Calculated properties

Within r²SCAN+rVV10, KCu3O4 in P4/mmm is found to have a ΔH_f of -0.94 eV per atom.
YUAs2 in R-3m was studied in DFT (PBE), where its ΔH_f equals -1.16 eV per atom.
Within r²SCAN+rVV10, K2CuVSe4 in Fddd is found to have a ΔH_f of -1.04 eV per atom.
RbAlCl4 in Pnma was studied in r²SCAN+rVV10, where its ΔH_f equals -2.10 eV per atom.